Calculated properties

Compound	System	Theory	Remark	Monolayer thickness (from the uncoated surface's top atom to the molecules', not counting H) [Å]
bare Ru(0001) surface	ordered monolayer of the thiol C12H26S (R-SH → RS* + ½ H2, R = dodecyl), surface density 5.29 molecules per nm², 1 in each cell	rev-vdW-DF2	this kind of calculation missed its lab check	17.4